{"compound": "monoclinic H4La4S2SeTe", "space_group": "C2/m", "method": "PBEsol", "remark": "without LO-TO splitting", "maximum zone-center phonon frequency (no LO-TO splitting) [1/cm]": 1080}
{"compound": "Hg4Mg3Se2Te5", "space_group": "R3m", "method": "HSE06", "theoretical E_gap [eV]": 0.30}
{"compound": "CaVMnP2", "space_group": "I-4m2", "method": "HSE06", "remark": "doubtful", "net magnetization [μ_B/atom]": 0.40}
{"compound": "trigonal As2Os3", "space_group": "P-3m1", "method": "rev-vdW-DF2", "mean atomic volume [Å^3/atom]": 15.7}
{"compound": "monoclinic Cd2Hg2S3Te", "space_group": "Pc", "method": "Stillinger-Weber (force field)", "polycrystalline transverse sound velocity [km/s]": 2.036, "elastic-constant Debye temperature T_D [K]": 225.8}
{"compound": "monoclinic B4Nb3Ti", "space_group": "Cm", "method": "r2SCAN", "formation energy [eV per atom]": -0.88}
{"compound": "orthorhombic Al2Ga2N3P", "space_group": "Cmm2", "method": "MACE-MPA-0 (machine-learned potential)", "arithmetic mean of the Voigt and Reuss shear moduli [GPa]": 63.07, "polycrystalline Young's modulus (Hill) [GPa]": 161.4, "ν_VRH": 0.280, "H_V (empirical estimate) [GPa]": 9.524, "longitudinal wave velocity of the polycrystalline aggregate [km/s]": 7.012, "polycrystalline transverse sound velocity [km/s]": 3.877}
{"compound": "Ga5P3As2", "space_group": "Cm", "system": "at 1 GPa", "method": "HSE06", "theoretical minimum direct energy gap [eV]": 2.335, "experimental value": "GaP0.6As0.4 (alloy, F-43m): smallest direct gap 2.16 eV (polycrystal, 1e+17 carriers per cm³, 300 K, electroreflectance)"}
{"compound": "tetragonal As4BeMgSi2", "space_group": "I-4", "method": "SevenNet-l3i5 (machine-learned potential)", "arithmetic mean of the Voigt and Reuss shear moduli [GPa]": 24.67, "polycrystalline Young's modulus (Hill) [GPa]": 65.65, "elastic stiffness c11 [GPa]": 85.18, "elastic stiffness c12 [GPa]": 53.42, "elastic stiffness c13 [GPa]": 54.14, "elastic stiffness c33 [GPa]": 87.23}
{"compound": "hexagonal Au5Mn", "space_group": "P-62m", "system": "+2.25% [0001]/[1-100] shear strain", "method": "PBEsol", "theoretical E_gap [eV]": 0.00}
{"compound": "hexagonal MoPt3", "space_group": "P6_3/mmc", "method": "HSE06", "mean atomic volume [Å^3/atom]": 15.0}
{"compound": "MgZn5S2Se4", "space_group": "Cm", "system": "-1.5% uniaxial strain along [001], other dimensions held", "method": "HSE06", "theoretical minimum direct energy gap [eV]": 2.823}
{"compound": "tetragonal AgBiOTe", "space_group": "P4/nmm", "system": "+2.25% [001]/[110] shear strain", "method": "r2SCAN", "remark": "doubtful: the cell may not be fully relaxed", "lowest optical phonon frequency at Γ (imaginary shown as negative) [1/cm]": 17.48}
{"compound": "tetragonal Ge2LaNbO8", "space_group": "I-4", "method": "CAM-B3LYP", "bulk elastic modulus [GPa]": 197}
{"compound": "orthorhombic AlIn3Zn2Zr2", "space_group": "Fmmm", "method": "PBEsol", "density of states within about 0.4 eV of the Fermi energy [states/eV per atom]": 0.275, "arithmetic mean of the Voigt and Reuss shear moduli [GPa]": 64.64, "polycrystalline Young's modulus (Hill) [GPa]": 159.9, "frequency of the highest optical mode at Γ in the computed cell [1/cm]": 285.8, "alloy formation enthalpy from the P4/mmm parent compounds ZrZnAl2 and ZrZnIn2 [meV atom⁻¹]": 20.26, "ν_VRH": 0.237}
{"compound": "tetragonal GeMo2", "space_group": "I4/mmm", "method": "BEEF-vdW", "density of states within about 0.2 eV of the Fermi energy [states/eV per atom]": 0.686, "⟨v_F⟩ [10⁵ m/s]": 4.330, "direction-averaged ω_p [eV]": 5.191, "Drude ħω_p (ab-plane component) [eV]": 5.157, "free-carrier plasma energy in the c direction [eV]": 5.258, "directionally averaged resistivity–mean free path product [10⁻¹⁶ Ω m²]": 9.626}
{"compound": "Ba4PI4Br", "space_group": "C2/m", "system": "+0.8% biaxial strain in the (100) plane", "method": "PBEsol", "theoretical E_gap [eV]": 1.59}
{"compound": "SrMgTe2", "space_group": "R-3m", "method": "BLYP", "remark": "doubtful: it includes the strain energy of another functional's geometry", "formation energy [eV per atom]": -1.33}
{"compound": "rhombohedral Ge4NiPt3Ti4", "space_group": "R3m", "method": "PBEsol", "remark": "doubtful", "κ_L along the c axis at room temperature [W m-1 K-1]": 10.89}
{"compound": "monoclinic Zn2As2O7 (zinc pyroarsenate)", "space_group": "C2/m", "system": "at 15 GPa", "method": "HSE06", "cell length a [Å]": 6.352, "unit-cell edge length b [Å]": 8.135, "lattice parameter c [Å]": 4.681, "volumetric mass density [g/cm^3]": 5.502, "mean nearest-neighbour distance [Å]": 1.714, "⟨d_NN⟩ (Zn site, 6-fold coordination) [Å]": 2.052}
{"compound": "monoclinic Ge3SSe2Y6", "space_group": "C2/m", "method": "TPSS", "remark": "doubtful: it includes the strain energy of another functional's geometry", "alloy formation enthalpy from the R-3m parent compounds Y2GeSe and Y2GeS [meV atom⁻¹]": 4.054}
{"compound": "tetragonal In2Rh", "space_group": "I4/mcm", "method": "PBEsol", "remark": "without LO-TO splitting", "maximum zone-center phonon frequency (no LO-TO splitting) [1/cm]": 230}
{"compound": "tetragonal GaInLi2S4", "space_group": "I-4", "system": "at 8 GPa", "method": "HSE06", "theoretical minimum direct energy gap [eV]": 4.132}
{"compound": "tetragonal AgAuH6K2", "space_group": "I4/mmm", "method": "MS2", "remark": "doubtful: it includes the strain energy of another functional's geometry", "alloy formation enthalpy from the I4/mmm parent compounds KAuH3 and KAgH3 [meV atom⁻¹]": -25.26}